[r²SCAN+rVV10] Ru (0001), bare, p-toluidine adsorbed, 1.01 nm² cell: energy of molecular adsorption, with negative values meaning bound = -3.61 eV
[r²SCAN+rVV10] a-SiO2 with a surface OH coverage of 4.1 per nm², WF6 adsorbed on a full inhibitor layer of acetic acid (bound by AcOH + OH* → C2H3O2* + H2O; 3.4 per nm²), less one molecule per cell,, 1.45 nm² cell (remark: not checked against measurements; one patch of a glass that a learned potential made; the slab has a lower form): energy of molecular adsorption, with negative values meaning bound = -0.40 eV
[rev-vdW-DF2//r²SCAN+rVV10] amorphous Si3N4 surface with 4.3 NH2 nm⁻² and 4.3 NH nm⁻², trichloro(propyl)silane adsorbed, 1.16 nm² cell (remark: not checked against measurements; one patch of a glass that a learned potential made; the slab has a lower form): energy of molecular adsorption, with negative values meaning bound = -0.61 eV
[r²SCAN+rVV10] bare W(110), bis(acetylacetonato)dicarbonylruthenium adsorbed, 1.48 nm² cell (remark: crowded by its periodic images; the adsorbed molecule has a nearly broken bond): energy of molecular adsorption, with negative values meaning bound = -5.97 eV
[optB88-vdW//r²SCAN+rVV10] amorphous HfO2 with 6.7 OH per nm², tetrakis(dimethylamido)hafnium adsorbed on a full inhibitor layer of 1,2,4-triazole (bound by triazole + OH* → C2H2N3* + H2O; 4.2 per nm²), 1.19 nm² cell (remark: not checked against measurements; one patch of a glass that a learned potential made): energy of molecular adsorption, with negative values meaning bound = -1.49 eV